Relaxed structures from a DFT study of interstitial Mo in Al7BN8 (Cm)

They can include metastable forms and reference structures, such as a clean host or a free molecule. Learned potentials proposed many of the starting structures, and made any amorphous part.

A periodic cell (Al105B15MoN120, charge +1, atomic moments summing to 0.9 μB), relaxed in r2SCAN with forces of up to 0.15 eV/Å left:
241
Lattice="9.7746 -9.1373 5.2844 -9.7746 -9.1373 -5.2844 4.8652 -9.1373 -10.5552" pbc="T T T"
Al 0.027 -22.853 -13.126
Al 0.022 -19.784 -13.125
N -1.911 -19.677 -13.082
N -1.85 -16.864 -13.066
Al 0.062 -16.757 -13.137
Al -4.837 -16.696 -13.132
Al 0.058 -13.687 -13.132
N 0.785 -21.317 -12.291
N 0.631 -18.275 -12.272
N -4.236 -15.201 -12.265
Al -2.396 -15.212 -12.258
N 0.805 -15.226 -12.296
B -2.424 -18.208 -12.244
N 2.954 -21.315 -10.68
N -1.897 -18.255 -10.668
N 2.967 -15.249 -10.73
N -1.918 -12.178 -10.663
Al -4.917 -15.216 -10.556
N 3.113 -24.344 -10.54
Al 0.1 -21.318 -10.533
Al 4.857 -21.318 -10.544
Al -0.006 -18.267 -10.549
N 3.113 -18.286 -10.541
N -1.761 -15.22 -10.53
Al 0.117 -15.232 -10.543
Al -0.021 -12.179 -10.545
N 3.141 -12.17 -10.534
Al 2.478 -10.588 -9.85
Al 2.49 -16.796 -9.657
Al -2.448 -13.736 -9.67
Al 2.496 -13.715 -9.707
N 5.523 -13.728 -9.674
N 5.572 -10.629 -9.71
N 5.466 -25.916 -9.621
Al 2.471 -22.86 -9.641
N 5.478 -22.814 -9.625
N 0.589 -19.773 -9.631
Al 2.473 -19.77 -9.641
N 5.476 -19.822 -9.626
N 0.61 -16.769 -9.629
N -4.29 -16.708 -9.631
Al -2.408 -16.709 -9.64
N 5.466 -16.723 -9.63
N -4.31 -13.721 -9.643
N 0.604 -13.681 -9.616
N 0.618 -10.666 -9.633
N 3.333 -10.034 -8.209
N 3.168 -14.044 -7.973
Al 0.053 -19.818 -7.851
Al 9.833 -19.807 -7.851
Al 0.043 -16.774 -7.86
Al 4.954 -16.791 -7.852
Al 9.82 -16.737 -7.857
Al -0.107 -13.832 -7.906
Al 5.033 -13.763 -7.903
Al -4.828 -13.693 -7.86
Al -4.828 -10.67 -7.859
Al -0.006 -10.607 -7.877
Al 5.212 -10.54 -7.925
N 3.022 -22.925 -7.798
Al 4.94 -22.834 -7.848
N 7.917 -22.707 -7.784
N 7.915 -19.924 -7.786
Al 4.94 -19.793 -7.849
N 3.022 -19.701 -7.795
N 3.034 -17.019 -7.804
N -1.869 -16.63 -7.798
N 7.906 -16.629 -7.79
N -1.954 -13.867 -7.817
N 7.881 -13.826 -7.791
N -6.74 -10.786 -7.803
N -1.894 -10.51 -7.809
N 3.02 -7.32 -7.79
B 2.871 -11.148 -7.603
N 0.639 -21.32 -6.987
Al 2.475 -21.316 -6.969
N 5.702 -21.314 -7.003
B 7.33 -21.314 -6.99
N 10.425 -21.315 -6.972
N 0.806 -18.291 -7.014
B 2.453 -18.331 -7.02
N 5.539 -18.29 -6.981
Al 7.376 -18.281 -6.974
N 10.57 -18.265 -7.018
Al 2.487 -15.471 -6.98
N 5.72 -15.259 -6.995
B 7.33 -15.258 -6.977
N -4.099 -15.236 -7.01
B -2.489 -15.237 -7.002
N 0.645 -15.245 -6.991
N 10.403 -15.226 -6.988
B -7.316 -12.188 -7.02
N -4.235 -12.181 -7.005
Al -2.397 -12.179 -6.985
N 0.39 -12.239 -6.982
N 5.442 -12.159 -7.003
Al 7.346 -12.191 -6.971
N -4.079 -9.135 -7.016
B -2.461 -9.136 -7.005
N 0.66 -9.129 -7.001
N 5.754 -9.055 -6.976
Al 2.481 -8.881 -6.957
Mo 2.27 -12.696 -6.761
N 12.746 -18.203 -5.517
N 2.97 -18.289 -5.393
N -1.933 -15.222 -5.407
N 7.864 -15.237 -5.389
N -6.766 -12.194 -5.43
N -1.923 -9.144 -5.401
N 2.964 -6.078 -5.388
Al 4.985 -21.313 -5.257
Al 0.118 -18.283 -5.257
Al 4.865 -18.282 -5.271
Al 9.874 -18.254 -5.262
Al -0.036 -15.243 -5.268
Al 9.758 -15.229 -5.268
Al -4.882 -12.188 -5.29
N 7.987 -12.181 -5.252
N -6.628 -9.117 -5.271
Al -4.763 -9.12 -5.262
Al -0.025 -9.139 -5.278
N 3.128 -9.136 -5.258
Al 0.124 -6.087 -5.256
N 3.117 -21.318 -5.25
N 8.005 -18.273 -5.245
N 3.105 -15.23 -5.248
Al 5.007 -15.231 -5.246
N -1.874 -12.183 -5.214
Al 4.921 -12.171 -5.194
Al 5.015 -9.119 -5.241
Al -0.051 -12.19 -5.132
N 3.062 -12.253 -4.943
N 0.604 -19.825 -4.36
Al 2.482 -19.834 -4.359
N 5.478 -19.774 -4.353
Al 7.347 -19.76 -4.368
Al -2.409 -16.783 -4.383
N 5.48 -16.782 -4.35
Al 7.362 -16.783 -4.357
N 0.608 -16.728 -4.361
Al 12.262 -16.694 -4.371
N -4.319 -13.693 -4.351
N -4.323 -10.675 -4.351
Al 7.39 -10.674 -4.352
Al -7.208 -10.637 -4.424
N 0.588 -10.642 -4.352
Al -7.284 -7.656 -4.351
N -4.27 -7.586 -4.355
Al -2.395 -7.58 -4.371
N 0.609 -7.648 -4.364
N 0.604 -4.542 -4.359
Al 2.482 -4.53 -4.36
Al 2.487 -16.751 -4.344
N 10.383 -16.726 -4.349
Al -2.454 -13.695 -4.346
N 0.584 -13.744 -4.333
N 5.513 -13.702 -4.334
Al 7.386 -13.686 -4.349
N 10.361 -13.727 -4.349
Al -2.452 -10.671 -4.344
N 5.516 -10.651 -4.337
Al 2.478 -10.598 -4.286
Al 2.49 -7.629 -4.343
Al 2.47 -13.84 -4.166
N -1.854 -16.85 -2.559
Al 0.063 -16.757 -2.583
Al 4.949 -16.74 -2.567
Al 9.82 -16.741 -2.58
Al 9.826 -13.686 -2.567
Al 0.055 -10.666 -2.559
Al 4.95 -10.64 -2.56
Al 0.065 -7.607 -2.583
Al 4.941 -7.627 -2.569
Al 0.071 -4.582 -2.587
N 7.911 -16.874 -2.516
N 3.037 -16.628 -2.509
Al 0.039 -13.701 -2.541
Al 4.965 -13.727 -2.55
N -1.87 -13.576 -2.519
N 7.913 -13.58 -2.509
N -1.861 -10.785 -2.521
N 7.915 -10.786 -2.512
N 3.028 -10.503 -2.465
N 3.031 -7.739 -2.512
N -1.851 -7.499 -2.534
N -1.845 -4.695 -2.532
N 3.032 -4.444 -2.521
N 3.042 -13.884 -2.401
N 0.825 -3.047 -1.755
N 0.661 -18.268 -1.736
Al 2.497 -18.273 -1.706
Al -2.397 -15.224 -1.708
N 0.813 -15.233 -1.718
B 2.458 -15.233 -1.659
N 5.542 -15.239 -1.693
Al 7.381 -15.228 -1.69
N 10.573 -15.213 -1.731
B 12.222 -15.168 -1.737
B -2.443 -12.178 -1.713
N 0.652 -12.184 -1.71
Al 2.495 -12.178 -1.671
N 5.694 -12.18 -1.728
B 7.331 -12.182 -1.712
Al -2.392 -9.139 -1.708
N 0.813 -9.135 -1.728
B 2.45 -9.14 -1.692
N 5.534 -9.131 -1.7
Al 7.372 -9.143 -1.695
B -2.424 -6.104 -1.733
N 0.656 -6.095 -1.729
Al 2.493 -6.09 -1.704
Al -2.371 -3.049 -1.727
N 2.972 -15.244 -0.077
N 7.856 -12.183 -0.121
N 2.969 -9.131 -0.097
Al 0.011 -18.263 -0.022
Al 0.123 -15.223 0.034
Al 4.875 -15.23 0.021
N 8.023 -15.23 0.03
N 3.133 -12.181 0.048
Al 5.01 -12.182 0.035
Al 9.755 -12.184 0.01
Al 0.124 -9.139 0.026
Al 4.869 -9.138 0.014
N 8.017 -9.134 0.024
Al 0.004 -6.093 -0.015
N 3.126 -6.102 0.021
Al 4.99 -6.104 0.027
Al 0.168 -3.042 0.002
Al 2.495 -13.674 0.932
N 5.499 -13.729 0.93
Al 7.38 -13.738 0.912
Al 2.494 -10.69 0.929
N 5.497 -10.634 0.926
Al 7.377 -10.628 0.909
Al 2.486 -7.579 0.921
N 5.489 -7.641 0.924
Al 2.528 -4.596 0.892
Al 9.844 -10.647 2.697
N 7.927 -10.534 2.744
B 7.351 -9.091 3.526

A periodic cell (Al105B15MoN120, charge +3, atomic moments summing to 0.8 μB), relaxed in r2SCAN with forces of up to 0.13 eV/Å left:
241
Lattice="9.7746 -9.1373 5.2844 -9.7746 -9.1373 -5.2844 4.8652 -9.1373 -10.5552" pbc="T T T"
N -1.933 -20.064 -13.293
Al -0.036 -19.849 -13.152
Al 0.065 -16.754 -13.107
Al -4.866 -16.671 -13.144
Al 0.064 -13.686 -13.129
N -1.87 -16.808 -12.988
N 0.759 -21.348 -12.292
N 0.567 -18.319 -12.287
N -4.249 -15.193 -12.261
N 0.798 -15.225 -12.274
Al -2.415 -15.113 -12.223
B -2.513 -17.76 -11.988
N 2.929 -21.322 -10.674
N 2.976 -15.262 -10.733
N -1.925 -12.177 -10.668
N -1.922 -18.168 -10.644
N 3.114 -24.356 -10.533
Al 0.105 -21.326 -10.527
Al 4.835 -21.324 -10.534
N 3.087 -18.289 -10.544
Al -0.008 -18.248 -10.545
Al -4.924 -15.206 -10.549
N -1.77 -15.19 -10.502
Al 0.106 -15.214 -10.518
Al -0.038 -12.186 -10.545
N 3.152 -12.165 -10.476
Al 2.411 -10.574 -9.871
Al 2.485 -16.795 -9.652
Al 2.491 -13.75 -9.741
N 5.588 -13.749 -9.72
N 5.61 -10.636 -9.679
N 5.476 -25.926 -9.608
Al 2.46 -22.874 -9.638
N 5.469 -22.82 -9.622
N 0.554 -19.764 -9.639
Al 2.451 -19.77 -9.639
N 5.464 -19.828 -9.627
N 0.604 -16.757 -9.625
N -4.3 -16.704 -9.615
N 5.466 -16.732 -9.628
Al -2.42 -16.636 -9.556
N -4.296 -13.723 -9.639
Al -2.431 -13.703 -9.628
N 0.622 -13.665 -9.594
N 0.575 -10.681 -9.626
N 3.074 -10.274 -8.152
N 3.26 -13.897 -8.019
Al 5.187 -13.913 -7.968
Al 0.043 -19.805 -7.85
Al 4.924 -19.804 -7.851
Al 4.929 -16.83 -7.855
Al 9.83 -16.769 -7.852
Al -4.84 -13.702 -7.869
Al -4.835 -10.676 -7.866
Al -0.001 -10.596 -7.86
Al 5.97 -10.526 -7.891
N 3.005 -22.943 -7.796
Al 4.92 -22.829 -7.848
N 7.921 -22.685 -7.793
N 7.913 -19.936 -7.789
Al 9.832 -19.82 -7.845
N 3.006 -19.683 -7.803
N 3.019 -16.939 -7.8
Al 0.072 -16.744 -7.842
N 7.916 -16.683 -7.788
N -1.849 -16.607 -7.76
N 7.881 -13.983 -7.804
N -1.877 -13.826 -7.786
Al -0.001 -13.763 -7.85
Al 9.822 -13.768 -7.84
N -6.746 -10.79 -7.817
N -1.879 -10.534 -7.791
N 3.015 -7.383 -7.8
Mo 3.502 -11.911 -7.534
B -7.306 -12.226 -7.058
N 0.627 -21.316 -6.997
Al 2.464 -21.311 -6.978
N 5.694 -21.318 -7.006
B 7.323 -21.303 -6.995
N 10.435 -21.323 -6.958
N 0.801 -18.278 -7.013
B 2.435 -18.299 -7.005
N 5.526 -18.311 -6.981
Al 7.362 -18.312 -6.969
N 10.579 -18.286 -7.003
B 7.363 -15.353 -6.988
Al 2.514 -15.316 -6.998
N 5.737 -15.339 -6.977
N 10.407 -15.263 -6.972
N -4.077 -15.23 -7.015
B -2.456 -15.223 -6.977
N 0.673 -15.214 -6.98
Al 7.453 -12.402 -6.969
N -4.238 -12.192 -7.024
Al -2.416 -12.18 -6.974
N 5.51 -12.206 -6.982
N -4.083 -9.141 -7.015
B -2.469 -9.135 -6.991
N 0.632 -9.13 -6.975
Al 2.451 -8.948 -6.982
N 5.797 -8.971 -6.915
N 0.557 -12.188 -6.833
B 1.896 -12.198 -6.398
N 12.757 -18.211 -5.488
N -6.739 -12.264 -5.529
N 2.963 -18.282 -5.404
N 7.86 -15.258 -5.375
N -1.926 -15.22 -5.392
N -1.954 -9.147 -5.386
N 2.956 -6.089 -5.405
N 3.114 -21.322 -5.261
Al 4.986 -21.317 -5.257
Al 0.117 -18.279 -5.254
Al 4.86 -18.291 -5.27
Al 9.847 -18.262 -5.258
Al -0.029 -15.236 -5.265
N 3.12 -15.222 -5.26
Al 9.755 -15.248 -5.255
Al -4.859 -12.216 -5.312
N 2.902 -12.191 -5.327
Al -9.755 -9.144 -5.284
N -6.626 -9.116 -5.275
Al -4.76 -9.124 -5.264
Al -0.061 -9.134 -5.263
N 3.104 -9.148 -5.273
Al 0.102 -6.093 -5.256
N 7.988 -18.282 -5.24
Al 5.002 -15.262 -5.242
N -1.904 -12.189 -5.201
Al 4.962 -12.199 -5.182
N 7.974 -12.189 -5.243
Al 4.971 -9.107 -5.209
Al -0.102 -12.19 -5.06
Al -7.14 -10.73 -4.59
N 0.601 -19.825 -4.365
Al 2.479 -19.834 -4.373
N 5.478 -19.779 -4.352
Al 7.346 -19.769 -4.357
Al -2.402 -16.792 -4.376
N 0.607 -16.723 -4.36
Al 2.485 -16.743 -4.369
Al 12.25 -16.704 -4.374
N -4.347 -10.692 -4.367
N 5.477 -10.667 -4.352
Al 7.375 -10.668 -4.355
Al -7.286 -7.653 -4.352
N 0.591 -7.651 -4.361
Al -2.423 -7.579 -4.361
Al 2.466 -7.623 -4.36
N 0.589 -4.545 -4.371
Al 2.467 -4.536 -4.385
N 5.473 -16.794 -4.34
Al 7.353 -16.801 -4.343
N 10.375 -16.745 -4.337
Al 2.439 -13.843 -4.256
N -4.332 -13.715 -4.35
Al -2.463 -13.71 -4.331
N 0.574 -13.733 -4.314
N 5.483 -13.709 -4.336
Al 7.385 -13.709 -4.33
N 10.349 -13.737 -4.347
Al -2.482 -10.675 -4.332
N 0.558 -10.637 -4.319
Al 2.421 -10.539 -4.266
N -4.309 -7.588 -4.335
Al 0.062 -16.77 -2.581
Al 4.941 -16.745 -2.565
Al 9.809 -16.746 -2.568
Al 9.82 -13.691 -2.565
Al 0.041 -7.621 -2.584
Al 4.931 -7.625 -2.554
Al 0.069 -4.589 -2.594
N 3.023 -4.473 -2.561
N -1.853 -16.871 -2.55
N 7.902 -16.883 -2.502
N 3.026 -16.619 -2.522
N 3.027 -13.843 -2.479
Al 0.031 -13.715 -2.524
Al 4.946 -13.732 -2.541
N -1.881 -13.59 -2.507
N 7.902 -13.585 -2.504
N -1.892 -10.799 -2.511
N 7.899 -10.775 -2.525
Al 0.02 -10.669 -2.527
Al 4.947 -10.648 -2.546
N 3.027 -10.541 -2.496
N 3.021 -7.765 -2.529
N -1.882 -7.514 -2.528
N -1.849 -4.701 -2.517
N 0.823 -3.057 -1.759
N 0.659 -18.277 -1.721
Al 2.495 -18.268 -1.723
B 2.437 -15.251 -1.687
Al -2.394 -15.247 -1.699
N 0.811 -15.243 -1.717
N 5.528 -15.24 -1.692
Al 7.367 -15.235 -1.683
N 10.568 -15.22 -1.727
B 12.204 -15.182 -1.723
B -2.465 -12.197 -1.705
N 0.632 -12.189 -1.699
Al 2.474 -12.189 -1.676
N 5.688 -12.186 -1.732
B 7.32 -12.187 -1.706
Al -2.438 -9.159 -1.706
N 0.802 -9.142 -1.724
B 2.434 -9.136 -1.693
N 5.533 -9.135 -1.705
Al 7.374 -9.134 -1.684
B -2.431 -6.113 -1.73
N 0.65 -6.111 -1.747
Al 2.486 -6.112 -1.727
Al -2.363 -3.054 -1.711
N 2.965 -15.239 -0.092
N 7.848 -12.183 -0.123
N 2.969 -9.155 -0.117
Al 0.124 -15.232 0.038
Al 4.865 -15.227 0.023
N 8.003 -15.236 0.038
N 3.127 -12.189 0.034
Al 5.004 -12.188 0.037
Al 9.749 -12.181 0.004
Al 4.872 -9.152 0.015
Al 0.105 -9.147 0.029
N 8.018 -9.143 0.031
N 3.144 -6.154 -0.011
Al 0.015 -6.114 -0.035
Al 5.005 -6.13 0.016
Al 0.193 -3.044 0.009
Al 2.587 -4.637 0.842
Al 2.484 -13.671 0.926
N 5.495 -13.733 0.933
Al 7.375 -13.736 0.917
Al 2.483 -10.703 0.925
N 5.495 -10.645 0.932
Al 7.376 -10.633 0.918
N 5.497 -7.658 0.928
Al 2.49 -7.611 0.915
Al 9.851 -10.653 2.694
N 7.932 -10.542 2.762
B 7.354 -9.107 3.529

A periodic cell (Al105B15MoN120, charge +5, atomic moments summing to 0.9 μB), relaxed in r2SCAN with forces of up to 0.12 eV/Å left:
241
Lattice="9.7746 -9.1373 5.2844 -9.7746 -9.1373 -5.2844 4.8652 -9.1373 -10.5552" pbc="T T T"
N -1.844 -19.852 -13.292
Al -4.854 -16.635 -13.157
Al 0.091 -16.721 -13.123
Al 0.076 -13.67 -13.14
N -1.841 -16.765 -13
N 0.755 -21.319 -12.318
N 0.617 -18.267 -12.29
N -4.244 -15.165 -12.279
N 0.822 -15.198 -12.28
N -3.957 -18.029 -12.186
Al -2.414 -15.087 -12.241
B -2.474 -17.703 -11.983
N 2.932 -21.307 -10.693
N -1.902 -18.154 -10.653
N 2.981 -15.203 -10.663
N -1.935 -12.175 -10.686
N 3.12 -24.349 -10.557
Al 4.847 -21.313 -10.562
Al 0.009 -18.236 -10.558
Al -4.917 -15.205 -10.568
Al -0.069 -12.181 -10.567
Al 0.16 -21.313 -10.529
N 3.117 -18.255 -10.546
N -1.783 -15.191 -10.521
Al 0.081 -15.221 -10.544
Al 4.872 -15.223 -10.548
N 3.232 -12.157 -10.395
Al 2.34 -10.533 -9.911
Al 2.473 -22.865 -9.658
N 0.582 -19.745 -9.654
Al 2.473 -19.745 -9.656
Al 2.48 -16.777 -9.654
N -4.292 -13.72 -9.659
Al 2.38 -13.731 -9.682
N 5.498 -25.926 -9.619
N 5.475 -22.81 -9.642
N 5.471 -19.816 -9.643
N -4.302 -16.701 -9.624
N 0.606 -16.743 -9.639
N 5.494 -16.705 -9.624
Al -2.425 -16.631 -9.563
Al -2.429 -13.707 -9.64
N 0.557 -13.663 -9.632
N 5.543 -13.681 -9.614
N 0.561 -10.679 -9.641
N 5.564 -10.687 -9.6
Mo 4.044 -11.907 -8.414
N 3.094 -10.469 -8.068
N 7.883 -13.671 -7.995
Al 4.922 -22.814 -7.871
Al 0.051 -19.799 -7.872
Al 4.922 -19.802 -7.871
Al 4.918 -16.837 -7.873
Al 0.063 -16.741 -7.86
Al -0.003 -13.754 -7.859
Al -4.819 -13.703 -7.893
N -6.731 -10.774 -7.862
Al -4.817 -10.663 -7.89
N 3.009 -22.946 -7.818
N 7.935 -22.667 -7.808
N 7.933 -19.952 -7.809
N 3.01 -19.658 -7.816
N 3.032 -16.866 -7.821
Al 9.851 -16.765 -7.848
N -1.852 -16.61 -7.771
Al 6.006 -13.906 -7.841
N -1.878 -13.833 -7.799
N 2.896 -13.474 -7.751
Al 0.051 -10.651 -7.842
N -1.843 -10.545 -7.794
Al 6.117 -10.397 -7.828
N 3.031 -7.418 -7.831
N 7.92 -16.716 -7.724
B -7.257 -12.187 -7.154
N -4.225 -12.183 -7.054
N 5.604 -12.151 -7.071
N 0.634 -21.314 -7.026
Al 2.469 -21.305 -7.005
N 5.7 -21.309 -7.028
B 7.326 -21.309 -7.019
Al 7.353 -18.391 -6.961
N 0.808 -18.268 -7.032
B 2.428 -18.295 -7.003
N 5.524 -18.312 -6.995
N 10.592 -18.28 -6.998
Al 2.49 -15.288 -6.969
N -4.075 -15.233 -7.032
B -2.453 -15.232 -6.989
N 0.66 -15.224 -6.994
N 10.386 -15.224 -7.01
Al -2.399 -12.184 -6.994
Al 7.647 -12.189 -6.982
N -4.064 -9.137 -7.03
B -2.441 -9.132 -6.985
N 0.663 -9.146 -7.001
Al 2.473 -8.973 -6.988
N 10.469 -21.309 -6.949
N 5.794 -15.431 -6.907
N 0.758 -12.231 -6.939
B 7.293 -15.743 -6.727
B 2.186 -12.557 -6.695
N -6.753 -12.194 -5.593
N 12.774 -18.204 -5.47
N 2.965 -18.269 -5.427
N 7.87 -15.332 -5.375
N -1.932 -15.228 -5.401
N 2.926 -12.238 -5.412
N -1.927 -9.13 -5.396
N 2.963 -6.095 -5.431
N 3.123 -21.316 -5.291
Al 4.996 -21.315 -5.277
Al 0.109 -18.27 -5.28
Al 4.86 -18.291 -5.281
Al 9.826 -18.253 -5.265
Al -0.033 -15.239 -5.274
N 3.117 -15.231 -5.258
Al 9.78 -15.249 -5.278
Al -4.821 -12.19 -5.348
Al 4.861 -12.205 -5.295
N 3.117 -9.154 -5.295
N -6.623 -9.096 -5.295
Al -4.732 -9.102 -5.284
Al -0.031 -9.129 -5.277
Al 0.113 -6.091 -5.282
N 7.98 -18.299 -5.237
Al 4.972 -15.264 -5.205
N -1.816 -12.184 -5.25
Al 0.027 -12.186 -5.181
N 8.027 -12.178 -5.241
Al 4.973 -9.105 -5.213
Al -7.061 -10.689 -4.575
N 0.605 -19.817 -4.401
Al 2.483 -19.827 -4.414
N 5.487 -19.776 -4.371
Al -2.407 -16.793 -4.383
N 0.598 -16.731 -4.363
Al 2.474 -16.741 -4.372
N 10.383 -16.745 -4.358
Al 12.254 -16.68 -4.383
N -4.31 -13.692 -4.398
Al -2.421 -13.686 -4.368
N 5.494 -13.686 -4.396
Al 7.377 -13.695 -4.359
N 10.357 -13.743 -4.37
N -4.307 -10.678 -4.404
Al -2.416 -10.678 -4.371
N 5.478 -10.695 -4.413
Al 7.369 -10.666 -4.362
N 0.574 -10.632 -4.358
Al 2.439 -10.619 -4.366
Al -7.259 -7.619 -4.364
N -4.291 -7.569 -4.351
Al -2.4 -7.562 -4.365
N 0.598 -7.635 -4.368
Al 2.475 -7.637 -4.379
N 0.605 -4.545 -4.402
Al 2.483 -4.536 -4.418
Al 7.352 -19.787 -4.347
Al 7.345 -16.855 -4.284
N 5.475 -16.801 -4.334
Al 2.447 -13.8 -4.295
N 0.578 -13.74 -4.343
Al 0.066 -16.764 -2.584
Al 9.829 -16.758 -2.581
Al 4.938 -16.739 -2.563
Al -4.816 -13.721 -2.626
Al 0.042 -13.697 -2.561
Al 4.955 -13.715 -2.582
Al 9.827 -13.694 -2.586
Al 0.046 -10.664 -2.57
Al 4.942 -10.654 -2.595
Al -4.791 -10.639 -2.623
N 3.025 -10.54 -2.55
Al 0.065 -7.595 -2.583
Al 4.931 -7.627 -2.569
Al 0.081 -4.601 -2.642
N 3.04 -4.455 -2.583
N -1.861 -16.872 -2.544
N 7.925 -16.889 -2.489
N 3.026 -16.615 -2.533
N 3.036 -13.835 -2.509
N -1.879 -13.57 -2.529
N 7.91 -13.59 -2.537
N -1.88 -10.779 -2.53
N 7.907 -10.772 -2.541
N 3.021 -7.754 -2.545
N -1.858 -7.466 -2.515
N -1.828 -4.682 -2.512
N 0.858 -3.045 -1.868
N 10.581 -15.227 -1.752
N 5.699 -12.18 -1.757
N 0.665 -18.289 -1.714
Al 2.505 -18.259 -1.745
Al -2.4 -15.218 -1.721
N 0.815 -15.234 -1.736
B 2.444 -15.232 -1.713
N 5.536 -15.225 -1.718
Al 7.375 -15.226 -1.695
B 12.208 -15.182 -1.733
B -2.444 -12.178 -1.731
N 0.64 -12.18 -1.722
Al 2.483 -12.178 -1.708
B 7.323 -12.181 -1.732
Al -2.394 -9.127 -1.711
N 0.811 -9.129 -1.744
B 2.437 -9.135 -1.733
N 5.529 -9.145 -1.729
Al 7.369 -9.138 -1.7
B -2.425 -6.082 -1.734
N 0.658 -6.074 -1.71
Al 2.498 -6.108 -1.749
Al -2.338 -3.05 -1.733
N 2.977 -15.221 -0.113
N 7.858 -12.181 -0.144
N 2.973 -9.144 -0.128
Al 0.374 -3.06 -0.144
Al 0.023 -18.259 -0.004
Al 0.136 -15.22 0.016
Al 4.878 -15.206 0.002
N 8.014 -15.221 0.026
N 3.137 -12.177 0.006
Al 5.012 -12.179 0.01
Al 9.756 -12.18 -0.028
Al 4.873 -9.157 -0.007
Al 0.133 -9.129 0.014
N 8.01 -9.14 0.02
N 3.15 -6.136 -0.02
Al 5.032 -6.125 -0.002
Al 2.668 -4.561 0.717
Al 2.493 -13.654 0.902
N 5.507 -13.716 0.925
Al 7.383 -13.724 0.897
Al 2.49 -10.7 0.9
N 5.505 -10.642 0.922
Al 7.381 -10.637 0.896
N 5.478 -7.658 0.925
Al 2.507 -7.605 0.911
Al 9.854 -10.627 2.643
Al 4.985 -10.676 2.696
N 7.945 -10.543 2.765
B 7.356 -9.084 3.52

A periodic cell (Al42B6MoN48, charge +4), relaxed in r2SCAN with forces of up to 0.12 eV/Å left:
97
Lattice="9.7657 0 0.0055 4.8829 -9.1373 0.0027 -0.0177 0 -10.5579" pbc="T T T"
N 7.973 -9.106 -10.543
Al 4.985 -6.129 -10.549
Al 9.715 -6.077 -10.542
N 8.062 -3.014 -10.443
Al 7.172 -1.407 -9.957
Al 2.634 -1.577 -9.852
Al 2.552 -4.601 -9.781
Al 12.227 -7.569 -9.654
N 5.378 -1.543 -9.702
N 5.463 -7.668 -9.614
Al 7.333 -7.644 -9.618
N 10.338 -7.571 -9.61
Al 7.262 -4.559 -9.64
N 5.397 -4.546 -9.636
N 10.383 -4.538 -9.63
N 10.442 -1.543 -9.622
Mo 8.888 -2.648 -8.419
N 7.82 -1.3 -8.132
N 3.031 -1.756 -8.029
Al 4.922 -7.572 -7.858
Al 4.869 -4.631 -7.87
Al 4.923 -1.584 -7.891
Al 9.806 -7.68 -7.842
N 12.798 -7.49 -7.786
N 2.886 -4.785 -7.83
Al 10.599 -4.753 -7.829
Al 1.2 -1.341 -7.822
N 7.911 -7.669 -7.713
N 7.774 -4.351 -7.741
Al 12.187 -9.048 -6.974
N 5.523 -6.074 -6.987
N 10.461 -3.051 -7.031
N 5.478 -0.075 -7.009
N 5.824 -8.947 -6.902
N 10.624 -6.272 -6.918
B 12.244 -6.277 -6.909
Al 7.37 -6.022 -6.933
Al 2.641 -3.169 -6.938
N 5.616 -3.119 -6.948
B 7.279 -8.612 -6.681
B 7.084 -3.432 -6.711
N 7.868 -9.045 -5.362
N 12.762 -6.133 -5.401
N 7.795 -3.102 -5.397
Al 9.767 -9.136 -5.256
Al 9.726 -3.081 -5.291
N 7.984 -0.032 -5.294
Al 4.96 -9.127 -5.221
Al 4.885 -6.103 -5.249
N 7.987 -6.082 -5.216
Al 9.853 -6.13 -5.215
N 3.11 -3.052 -5.225
Al 4.963 -3.055 -5.167
Al 12.248 -7.668 -4.356
Al 2.477 -4.577 -4.371
N 10.363 -4.564 -4.393
N 10.349 -1.565 -4.418
Al 2.463 -1.537 -4.373
N 5.471 -1.497 -4.353
Al 7.335 -1.499 -4.362
N 10.375 -7.654 -4.333
N 5.484 -7.598 -4.329
Al 7.354 -7.533 -4.265
N 5.489 -4.608 -4.332
Al 7.351 -4.636 -4.274
Al 4.939 -7.634 -2.562
Al 9.836 -7.595 -2.561
Al 4.956 -4.577 -2.565
Al 9.84 -4.611 -2.611
N 3.042 -4.463 -2.564
N 3.042 -1.642 -2.556
Al 4.962 -1.523 -2.573
Al 9.827 -1.503 -2.63
N 12.792 -7.749 -2.544
N 7.919 -7.464 -2.467
N 7.933 -4.705 -2.466
N 7.921 -1.413 -2.537
N 10.611 -3.054 -1.861
B 12.217 -9.076 -1.761
B 2.485 -3.076 -1.842
Al 7.367 -9.13 -1.723
N 10.584 -9.124 -1.733
N 5.708 -6.104 -1.72
B 7.325 -6.105 -1.69
N 10.419 -6.082 -1.688
Al 12.256 -6.106 -1.732
Al 7.416 -3.055 -1.718
N 5.582 -3.05 -1.726
N 0.65 -0.023 -1.719
N 2.983 -3.098 -0.278
N 12.747 -9.067 -0.21
N 7.838 -6.077 -0.058
Al 4.866 -3.076 -0.065
Al 10.054 -3.047 -0.146
Al 9.841 -9.076 -0.01
N 12.904 -6.121 -0.008
Al 9.76 -0.01 -0.003
